r2SCAN+D3(BJ) gives a neutral Nb-on-Mo antisite (site 1 of 6) in TiNbMo14 (Cmmm) (32-atom cell) a density of states within about 0.4 eV of the Fermi level of 0.516 states/eV per atom.
DFT (PBEsol) gives TaAlCo3Cu (R3m, rhombohedral) a density of states within about 0.4 eV of the Fermi level of 1.072 states/eV per atom, a spin polarisation near the Fermi level of -27.85 %, a largest spin moment on one atom of 0.523 μB and an energy of mixing from TaAlCo4 and TaAlCu4 in the F-43m structure of 24.21 meV/atom.